Computed values

(100) surface of non-polar orthorhombic (Pbcn) HfO2, with water at a chemical potential of -1.5 eV from a free molecule's energy at 0 K, lowest termination found by r²SCAN+rVV10 (remark: not checked against measurements) -> water coverage 6.7 H2O per nm²